According to GGA-PBEsol, Fe3InPb2 (Cmmm) has a net magnetic moment μ of 1.00 μ_B/atom. At the N12-SX level, Al4 As1 Ga1 P4 (1 0 0) (Imm2) (5.8 Å film) shows a conduction band minimum below the vacuum level of 4.92 eV. At the HSE06 hybrid DFT level, the (0 1 0) surface of scandium(III) sulfide (Sc₂S₃) (Fddd) (7.7 Å film) shows a computed E_g (direct) of 2.168 eV. In the lab, bulk Sc2S3 (Fddd) shows a band gap of 2.8 eV. At the vdW-DF2 level, Cu substituting for Sn in Pb3SnS4 (Pm) (1 in 4) (remark: doubtful: it includes the strain energy of another functional's geometry) shows a substitution energy E_sub of 1.53 eV. At the PBEsol+D3(BJ) level, Bi1 Ca1 Cu1 (0 1 0) (Pnma) (9.2 Å film) shows a work function φ of 3.19 eV. At the HSE06 hybrid DFT level, P1 Sc1 Sr1 (1 0 0) (P4/nmm) (22.9 Å film) shows a work function φ of 3.11 eV. At the GGA-PBEsol level, W2AlInO8 (P-3m1) shows a volume of 16.9 A^3/atom. At the r2SCAN meta-GGA level, Pd substituting for Au (next to 2 Au and 10 Cu) in Au3Cu13 (Amm2) (1 in 6) shows a DOS within ~0.4 eV of E_F of 0.286 states/eV per atom. According to r2SCAN+SOC, Ti1 V5 W6 (0 0 1) (Immm) (13.0 Å film) has a work function φ of 4.94 eV. According to GGA-PBEsol, C1 Fe2 Mn1 Sc1 (P4/mmm) (remark: doubtful) has a DOS within ~0.4 eV of E_F of 0.961 states/eV per atom, a spin polarization near the Fermi level of -43.18 %, a largest single-site spin moment (m_max) of 1.636 μB, a MAE (positive for easy axis) of -0.140 meV per atom and a K_u of -2.009 MJ/m³. According to mTASK, the neutral point defect V_Se in La2 Pt1 Se1 (P6₃/mmc) (32-atom cell) has a DOS within ~0.4 eV of E_F of 0.593 states/eV per atom. At the BEEF-vdW level, the neutral point defect Clᵢ in Ag1 Cl6 Li2 Mn1 (P1) (30-atom cell) shows a net spin magnetization integrated over the cell of 11 μB and a largest single-site spin moment (m_max) of 3.724 μB. According to GGA-PBEsol, the neutral point defect V_As in As1 B1 Ga1 Sb1 (Pmm2) (32-atom cell) (remark: doubtful: a label or description may not fit the structure that was computed) has a DOS within ~0.4 eV of E_F of 0.126 states/eV per atom. According to MACE-MPA-0 (machine-learned potential), O6 Sr2 Ta1 Zr1 (Fm3̄m) has a modulus of rigidity (Hill average) of 71.29 GPa, a Young's modulus E in the Hill approximation of 186.2 GPa, a stiffness matrix element C11 of 305.5 GPa, a stiffness matrix element C12 of 86.67 GPa, a stiffness matrix element C44 of 53.16 GPa and a highest zone-center phonon frequency of the computed cell of 727.1 1/cm. At the r2SCAN meta-GGA level, YMn3Al3GaO12 (R-3) (remark: not the ground state) shows a net magnetic moment μ of 0.60 μ_B/atom. At the r2SCAN meta-GGA level, a (100) film of PdAu4In (about 9 Å thick (on the ordered crystal's own axes), with Ni for the outermost Au) shows a net magnetic moment μ of 0.25 μ_B/atom.